Within r2SCAN+rVV10, a surface Hf atom (bonded to 6 O and H, and to C of the adsorbate; 1.8 Å below the adsorbate-free surface's top heavy atom) beside intact adsorbed BMe3 on hydroxylated monoclinic HfO2(-111), with 2.3 terminal OH and 2.3 bridging OH per nm² (coverage 0.76 per nm²) is found to have a minimum Hf–O bond length of 2.02 Å, a length of the longest hafnium–oxygen bond of 2.25 Å, a bonded Hf–H distance of 2.34 Å and a length of the Hf-C bond to the adsorbed species of 2.90 Å.